First-principles data

monoclinic HfO2 in P21/c, Nb on Hf's site next to Sr on Hf's site, charge 0, spin 1/2, about C1 symmetry, nucleus: O with 2 Hf at 2.03 to 2.09 Å, 1 O at 2.08 Å and 1 Sr at 2.37 Å, with the most spin; HSE (remark: this charge is never the stable one); ¹⁷O HFC principal value A_ii (lowest in magnitude) 33.4 MHz; ¹⁷O A-tensor eigenvalue of intermediate magnitude 35.2 MHz; ¹⁷O HFC principal value A_ii (greatest in magnitude) -232 MHz; core-polarization contribution to the ¹⁷O isotropic hyperfine coupling constant 76.4 MHz
α-Al2O3, Si–Hf complex (Si_Al–Hf_Al), charge -1, spin 1/2, about C3 symmetry, nucleus: O with 3 Al at 1.85 to 1.95 Å and 1 Si at 1.87 Å, 1.87 Å from the atom with the most spin, mean of 3 alike; HSE (remark: this charge is never the stable one); ¹⁷O HFC principal value A_ii (lowest in magnitude) -79.7 MHz; ¹⁷O A-tensor eigenvalue of intermediate magnitude -80.4 MHz; ¹⁷O HFC principal value A_ii (greatest in magnitude) -118 MHz; core-polarization contribution to the ¹⁷O isotropic hyperfine coupling constant 8.64 MHz
monoclinic ZrO2 in P21/c, Ru at the Zr position, charge +2, spin 1, about C1 symmetry, nucleus: O with 1 Ru at 1.84 Å and 2 Zr at 2.29 to 2.30 Å, 1.84 Å from the atom with the most spin; HSE (remark: the ground state is unsure); ¹⁷O HFC principal value A_ii (lowest in magnitude) -3.36 MHz; ¹⁷O A-tensor eigenvalue of intermediate magnitude 6.82 MHz; ¹⁷O HFC principal value A_ii (greatest in magnitude) -35.3 MHz; core-polarization contribution to the ¹⁷O isotropic hyperfine coupling constant 13.1 MHz
monoclinic Ga2O3, vacancy–Ca complex (Vac_O–Ca_Ga), charge +3, spin 1, on the Ga site with 4 O at a mean 1.84 Å and the O site with 3 Ga at a mean 1.91 Å, about C1 symmetry, nucleus: O with 3 Ga at 1.84 to 1.98 Å, 2.55 Å from the atom with the most spin; HSE; ¹⁷O HFC principal value A_ii (lowest in magnitude) -3.70 MHz; ¹⁷O A-tensor eigenvalue of intermediate magnitude -3.82 MHz; ¹⁷O HFC principal value A_ii (greatest in magnitude) -35.2 MHz; core-polarization contribution to the ¹⁷O isotropic hyperfine coupling constant 8.84 MHz
HfZrO4 in Pc, Ag on Hf's site, polar orthorhombic phase, Hf and Zr in alternate (001) planes, charge -2, spin 1/2, about C1 symmetry, nucleus: O with 1 Hf at 2.06 Å, 1 Zr at 2.06 Å and 1 Ag at 2.10 Å, 2.1 Å from the atom with the most spin; HSE; ¹⁷O HFC principal value A_ii (lowest in magnitude) -38.4 MHz; ¹⁷O A-tensor eigenvalue of intermediate magnitude -39.0 MHz; ¹⁷O HFC principal value A_ii (greatest in magnitude) -103 MHz; core-polarization contribution to the ¹⁷O isotropic hyperfine coupling constant 17.7 MHz